First-principles data

[optPBE-vdW] VCrPt6 in P4/mmm, Au dopant on a Pt site (next to 8 Pt and 4 V), 1 of 24 replaced: average DOS within approximately ±0.4 eV of the Fermi level = 0.975 states/eV per atom, spin polarization near the Fermi level = 57.59 %, net magnetic moment of the simulation cell (spin only) = 16.05 Bohr magnetons, maximum local spin moment = 2.944 Bohr magnetons
[HISS+SOC] ScZrTaO6(100) slab in P42nm, 7.2 Å thick: theoretical minimum direct band gap = 5.959 eV